First-principles data

Nb3MnFe2 [P4/mmm]; PBEsol; reflectance at 589 nm 61.77 %; refractive index at 193 nm 0.829
triclinic C23H12F3NO6Se4 [P-1, #2], with the lattice vectors of C23H12F3NO6S4; optB88-vdW; calculated smallest direct gap 0.990 eV
monoclinic AgCNS [C2/c, #15]; PBEsol; mean electron effective mass 0.55 m_e
IrNi5 [C2/m], +1.6% uniaxial strain along [001]; MS-PBEl; density of states within about 0.2 eV of the Fermi level 1.236 states/eV per atom; spin polarisation near the Fermi level -47.47 %; largest spin moment on one atom 0.828 μB